Simulation summary

r²SCAN + T-matrix gives Er on the In site in bixbyite indium sesquioxide (+2 charge state, on the C2 indium site) (remark: not checked against measurements; the defect's scattering is probably a little low; a charged defect's resonance can depend on the cell's size) a lowest resonant phonon-scattering frequency (sharp or broad, from the scattering phase shifts) of 3.9 THz.